otherwise chlorine-covered silicon (001)-(2×1) surface with SB steps in the rebonded configuration, reaction Br* + H* → HBr(g) (recombinative desorption) at two neighbouring rebonded atoms at a step's foot (Si-Br and Si-H), 4.73 nm² supercell / HSE06-D3(BJ)//r2SCAN+rVV10 with a ωB97M-V cluster correction (remark: not checked against measurements) / reaction energy to the adsorbed products, before desorption: 2.89 eV
zirconium trialuminide in I4/mmm, stoichiometric compound, Al3Zr-type (D0_23) structure / RPBE + transition-state theory with r2SCAN vibrations (remark: the same calculation in r2SCAN missed its lab check on diffusion in compounds; a lower path may exist) / local Arrhenius slope −kB ∂ln D/∂(1/T) at 300 °C for net-transport, non-tracer D of Al along c: 2.46 eV / base-10 logarithm of the net-transport diffusion coefficient of aluminum along [001], as distinct from its tracer value, in cm²/s at 100 °C: -34.6 / base-10 logarithm of the net-transport diffusion coefficient of aluminum along [001], as distinct from its tracer value, in cm²/s at 300 °C: -23.0 / base-10 logarithm of the net-transport diffusion coefficient of aluminum along [001], as distinct from its tracer value, in cm²/s at 400 °C: -19.8
P21/c monoclinic phase of HfO2 with La dopants on 6.25% of cation sites and Mo co-dopants on 3.12%, zero stress, one Hf29La2MoO64 special quasirandom structure (SQS) / r2SCAN+rVV10 (remark: not checked against measurements) / average high-frequency dielectric constant ε∞: 4.72
the reaction CH3C(CH)(CH3)NH2* → CH3C(C)(CH3)NH2* + H* on Mo(110) / rev-vdW-DF2 (remark: not checked against measurements) / reaction energy for separately adsorbed reactants and products: -0.54 eV
Ru(0001) whose terrace holds 1.0 F atoms per nm², etch step *RuO3 + *F → RuO3F(g) (the Ru is an adatom, and takes F from the terrace), 1.01 nm² supercell / r2SCAN+rVV10 (remark: not checked against measurements; a structure isn't fully relaxed; other bonds change too) / activation energy of the reverse reaction, measured from the adsorbed products: 0.17 eV
pair of neutral Nb and Os atoms in vacuum, lowest state identified, spin-unrestricted SCF / scalar-relativistic r2SCAN / net number of unpaired spins at a separation of 0.35 Å: 1 / net number of unpaired spins at a separation of 0.45 Å: 3 / net number of unpaired spins at a separation of 0.5 Å: 3 / net number of unpaired spins at a separation of 0.6 Å: 3 / net number of unpaired spins at a separation of 0.7 Å: 3 / net number of unpaired spins at a separation of 0.8 Å: 3
Ir(111) with 1.0 Cl per nm² on its terrace, etch step *Ir + *Cl → IrCl(g) (the Ir is an adatom, and takes Cl from the terrace), 1.02 nm² cell / r2SCAN+rVV10 (remark: the saddle may be that of another motion) / Ir-Cl separation at the saddle point (bond formed in the reaction): 3.37 Å / length of the shortest of 3 scissile Ir-Cl bonds in the transition-state geometry: 2.38 Å / Ir–Cl separation at the saddle point (longest of 3 bonds broken in the reaction): 3.23 Å / lower bound on the imaginary frequency of the transition state: 95 cm^-1
surface reaction cyclo[C(CH2CH3)CH2CH2CH2CH](ads) → cyclo[C(CH2CH3)CH2CH2CHCH](ads) + H(ads) on Rh(211) / optB88-vdW//rev-vdW-DF2 (remark: not checked against measurements) / reaction energy for separately adsorbed reactants and products: -0.27 eV
TiN(111), with a full layer of O in the places of the next N, and H on one O in three, MoO2Cl2 adsorbed, 0.93 nm² cell / r2SCAN+rVV10 (remark: crowded by its periodic images; the adsorbed molecule is an ion) / shortest O–H distance between the molecule and the surface (O in the molecule, H in the surface): 1.49 Å / shortest Cl–H distance between the molecule and the surface (Cl in the molecule, H in the surface): 2.03 Å / percentage elongation of the most stretched Mo-Cl bond of the adsorbate: 4 % / net molecular charge in the adsorbed state (Bader partitioning): -0.54 e
extra H atom at an interstitial site near the amorphous HfO2/amorphous SiO2 interface, on the a-SiO2 side, 0.7 Å from interface 2, bonds: 1 O at charge +1, 1 Hf at charge -1 / r²SCAN (remark: one site in one model; shallow levels aren't counted; its depth differs with its charge) / stable defect charge at EF − EV = 0, with EV that of a-HfO2: 1 e / most stable charge state when EF lies at the CBM of a-HfO2: -1 e
the reaction SiO* → O* + Si* on Ni/Si-terminated NiSi(111) / harmonic transition-state theory on RPBE//rev-vdW-DF2 / log10(kf/s⁻¹) at 200 °C: 0.5 / log10(kf/s⁻¹) at 300 °C: 2.8 / log10(kf/s⁻¹) at 400 °C: 4.4 / log₁₀(k_−1/s⁻¹), reverse step, per site with θ = 1 for each reacting adsorbate, T = 300 °C: 1.7 / log10 of the reactive uptake coefficient per gas-surface collision at T = 300 °C: 0.0
Au in Fm-3m, Sn on Au's site at the intrinsic stacking fault on (111) / r2SCAN (VASP) (remark: not checked against measurements) / segregation energy at the site closest to the fault plane (negative = bound): -0.085 eV
β-Si3N4 in P63/m, Fe on Si's site, charge +1, spin 5/2, about Cs symmetry, nucleus: Si with 4 N at 1.72 to 1.76 Å, 3.17 Å from the atom with the most spin / HSE06 (remark: a state with opposed spins is lower; not HSE06's ground state; the isotropic part lacks core polarization) / ²⁹Si A-tensor principal component of least magnitude: 3.40 MHz / middle principal silicon-29 HFC value by magnitude: 4.61 MHz / largest-magnitude principal value of the ²⁹Si hyperfine tensor: 4.88 MHz
gas-phase dissociative ionization e⁻ + InBr3(thf) → InBr2(thf)⁺ + Br + 2 e⁻, thf: tetrahydrofuran / r2SCAN-D4//ωB97X-D3(BJ) (remark: not checked against measurements) / thermodynamic energy threshold E_thr at 0 K: 10.07 eV
cubic gallium arsenide, As self-interstitial (As(i)), charge 0, spin 1/2, about Cs symmetry, nucleus: As with 3 Ga at 2.35 to 2.73 Å and 1 As at 2.38 Å, part of the defect and with the most spin / HSE06 / arsenic-75 quadrupolar coupling constant CQ: -157 MHz / η_EFG: 0.12 / Voronoi atomic spin population ρ: 0.402 electrons / s-projected spin magnetization within the atom's PAW sphere: 0.002 electrons / Np↑ − Np↓ in the atom's PAW sphere: 0.209 electrons / d-projected spin magnetization within the atom's PAW sphere: 0.001 electrons
the gas-phase reaction Al(CH3)ClI → AlCl + CH3I / optB88-vdW//PBE0-D3(BJ) (remark: not checked against measurements) / molar enthalpy of reaction at 298 K: 237.0 kJ/mol